MgCdZn2Te4 in Cm by HSE06@PBE -> calculated band-gap energy 1.87 eV
AuGa in Pnma, (001) facet, 16.1 Å thick film by optB88-vdW -> calculated band-gap energy 0.00 eV [observed: bulk AuGa (B31, Pnma): band gap = 0 eV (a metal, no gap)]
GeC7 in P-43m by AM05 -> calculated band-gap energy 2.24 eV
Ga6Te3SeS2, isolated sheet by HSE06@PBE -> calculated band-gap energy 1.75 eV
rhombohedral lithium niobate in R3c, (11-20) facet, 5.2 Å thick film by HSE06@PBE -> calculated band-gap energy 5.29 eV [observed: bulk LiNbO3 (trigonal, R3c): band gap = 4.0 eV]
InGaBP3 in P3m1, (11-20) facet, 7.5 Å thick film by PW91 -> calculated band-gap energy 0.96 eV
ordered In0.5Ga0.5S in P63mc by PBE+D3 -> calculated band-gap energy 1.00 eV
ordered CdS0.5Se0.5 in P3m1, (11-20) facet, 6.3 Å thick film by LAK -> calculated band-gap energy 2.44 eV